PbCa3 in Pm-3m, #221; r²SCAN (remark: metallic, and in good metals electrons carry most of the heat); K/μ: 1.03; longitudinal elastic wave velocity (vl): 4.00 km/s; S-wave velocity VS: 2.60 km/s; average sound speed v_avg: 2.85 km/s; θD: 268 K; minimum lattice thermal conductivity: 0.51 W/(m·K)
Bi2La6As3Te in C2/m, #12; r²SCAN+rVV10 (remark: metallic, and in good metals electrons carry most of the heat); K/μ: 1.71; longitudinal elastic wave velocity (vl): 4.06 km/s; S-wave velocity VS: 2.33 km/s; average sound speed v_avg: 2.59 km/s; θD: 242 K; minimum lattice thermal conductivity: 0.48 W/(m·K)
Hf13S24 in P-1, #2; r²SCAN (remark: metallic, and in good metals electrons carry most of the heat); K/μ: 1.38; longitudinal elastic wave velocity (vl): 3.73 km/s; S-wave velocity VS: 2.26 km/s; average sound speed v_avg: 2.50 km/s; θD: 265 K; minimum lattice thermal conductivity: 0.58 W/(m·K)
Y6C2Te3Se in C2/m, #12; r²SCAN (remark: metallic, and in good metals electrons carry most of the heat); K/μ: 1.53; longitudinal elastic wave velocity (vl): 5.06 km/s; S-wave velocity VS: 2.99 km/s; average sound speed v_avg: 3.31 km/s; θD: 342 K; minimum lattice thermal conductivity: 0.74 W/(m·K)
Fe2CaC2 in Fddd, #70; r²SCAN (remark: metallic, and in good metals electrons carry most of the heat); K/μ: 2.20; longitudinal elastic wave velocity (vl): 7.94 km/s; S-wave velocity VS: 4.22 km/s; average sound speed v_avg: 4.72 km/s; θD: 632 K; minimum lattice thermal conductivity: 1.8 W/(m·K)
Sn2NiCa2 in C2/m, #12; r²SCAN (remark: metallic, and in good metals electrons carry most of the heat); K/μ: 1.79; longitudinal elastic wave velocity (vl): 4.39 km/s; S-wave velocity VS: 2.48 km/s; average sound speed v_avg: 2.76 km/s; θD: 283 K; minimum lattice thermal conductivity: 0.62 W/(m·K)
shirokshinite (Mg2NaKSi4O10F2); r²SCAN; K/μ: 2.60; longitudinal elastic wave velocity (vl): 6.23 km/s; S-wave velocity VS: 3.14 km/s; average sound speed v_avg: 3.52 km/s; θD: 457 K; minimum lattice thermal conductivity: 1.3 W/(m·K)
Ba3BiO6 in P21/c; r²SCAN (remark: metallic, and in good metals electrons carry most of the heat); K/μ: 3.03; longitudinal elastic wave velocity (vl): 4.27 km/s; S-wave velocity VS: 2.04 km/s; average sound speed v_avg: 2.30 km/s; θD: 259 K; minimum lattice thermal conductivity: 0.67 W/(m·K)
C16H20Cl2CuN8O6 in P-1; r²SCAN+rVV10; K/μ: 1.91; longitudinal elastic wave velocity (vl): 4.11 km/s; S-wave velocity VS: 2.29 km/s; average sound speed v_avg: 2.55 km/s; θD: 362 K; minimum lattice thermal conductivity: 1.1 W/(m·K)
Ca6SnO8 in Fm-3m; r²SCAN; K/μ: 1.53; longitudinal elastic wave velocity (vl): 7.35 km/s; S-wave velocity VS: 4.34 km/s; average sound speed v_avg: 4.81 km/s; θD: 589 K; minimum lattice thermal conductivity: 1.5 W/(m·K)
CuCo4Ta in F-43m, #216; r²SCAN (remark: metallic, and in good metals electrons carry most of the heat); K/μ: 3.26; longitudinal elastic wave velocity (vl): 5.08 km/s; S-wave velocity VS: 2.37 km/s; average sound speed v_avg: 2.67 km/s; θD: 346 K; minimum lattice thermal conductivity: 1.0 W/(m·K)
GaSbO4 in I41md, #109; r²SCAN; K/μ: 1.94; longitudinal elastic wave velocity (vl): 7.42 km/s; S-wave velocity VS: 4.10 km/s; average sound speed v_avg: 4.57 km/s; θD: 616 K; minimum lattice thermal conductivity: 1.8 W/(m·K)
Sn3PdCa3Ge2 in P-62m, #189; r²SCAN (remark: metallic, and in good metals electrons carry most of the heat); K/μ: 2.70; longitudinal elastic wave velocity (vl): 3.98 km/s; S-wave velocity VS: 1.98 km/s; average sound speed v_avg: 2.22 km/s; θD: 230 K; minimum lattice thermal conductivity: 0.54 W/(m·K)
IrRu2V in P1, #1; r²SCAN (remark: metallic, and in good metals electrons carry most of the heat); K/μ: 1.86; longitudinal elastic wave velocity (vl): 6.31 km/s; S-wave velocity VS: 3.53 km/s; average sound speed v_avg: 3.93 km/s; θD: 491 K; minimum lattice thermal conductivity: 1.3 W/(m·K)
ZnZr2P in P21/m, #11; r²SCAN (remark: metallic, and in good metals electrons carry most of the heat); K/μ: 1.60; longitudinal elastic wave velocity (vl): 6.20 km/s; S-wave velocity VS: 3.62 km/s; average sound speed v_avg: 4.01 km/s; θD: 460 K; minimum lattice thermal conductivity: 1.1 W/(m·K)
Sn6MgBa2 in P-3m1, #164; r²SCAN (remark: metallic, and in good metals electrons carry most of the heat); K/μ: 2.14; longitudinal elastic wave velocity (vl): 3.27 km/s; S-wave velocity VS: 1.76 km/s; average sound speed v_avg: 1.96 km/s; θD: 187 K; minimum lattice thermal conductivity: 0.39 W/(m·K)